crystal	symmetry	case	theory	remark	result
NbZnB	Cmcm	(010) surface	RPBE	-	adsorption energy of H by RPBE -0.01 eV; adsorption energy of CH3 by RPBE 1.28 eV; adsorption energy of H less that of CH3 by RPBE -1.30 eV
ReRh2Ir	Cmcm	-	r2SCAN	-	magnetic moment 0.00 μB/atom
isolated zirconium in 4-nm-thick HfO2 atop 1.4-nm-thick SiO2	-	-	VASP (HSE06 single points, Freysoldt)	-	binding energy 0.000 eV; log10 of the threshold drift in mV -0.136; log10 of the gate leakage in A/cm² -4.74; log10 of the telegraph noise in µV 2.48
Y3ScO6	Ia-3	-	HSE06	-	calculated band gap 5.37 eV
indium(III) oxide (In2O3)	Pbcn	substitutional N on the O site	r2SCAN, against HSE06's band edges	-	defect's deepest level, from the nearer band edge 1.15 eV; defect's donor level, below the conduction-band bottom 1.15 eV; dopant's acceptor level above the valence-band top 2.12 eV
PbCdF4	P4/mmm	element: F, temperature: 800, vacancies: 0	PET-MAD, by classical dynamics	-	log10 of F's tracer diffusion coefficient (or its upper limit) at 800 K in the perfect crystal, in dynamics under a universal potential -4.99 cm²/s; log10 of F's ionic conductivity (or its upper limit) at 800 K in the perfect crystal, in dynamics under a universal potential 0.32 S/cm; activation energy of F's diffusion in the perfect crystal, in dynamics under a universal potential 0.27 eV
SrCu4Sn2	I4/mcm	-	PBE	-	calculated band gap 0.00 eV
NpAsS	P21/m	-	r2SCAN	the magnetic order is undecided	magnetic moment 1.32 μB/atom
BaRhGe3	I4mm	(100) surface	PBE	-	work function 3.53 eV
GaAs with Zn impurities at 10^19.27 cm⁻³, grown at 400 °C under conditions corresponding to 1 on a scale from anion-poor (0) to anion-rich (1)	-	-	VASP (PBEsol with hybrid band edges)	-	log10 of the holes per cm³ 19.25; log10 of the compensating charge per cm³ 17.96; log10 of the solubility per cm³ 18.79; supersaturation 0.132 eV
LaTi2Rh	Cmcm	-	r2SCAN	the magnetic order is undecided	magnetic moment 0.00 μB/atom
Na-doped (10^18.4 cm⁻³) SnS alloyed with 30% SnSe and grown at 350 °C with an anion share of 1	-	-	VASP (PBEsol)	-	log10 of the holes per cm³ 19.36; log10 of the solubility per cm³ 20.27; supersaturation -0.399 eV